First-principles data

TaSiC2 (space group P3m1), neutral C vacancy (next to 3 Si and 1 Ta), 36-atom cell by DFT-r2SCAN => N(E) within ~0.4 eV of E$_F$ 0.377 states/eV per atom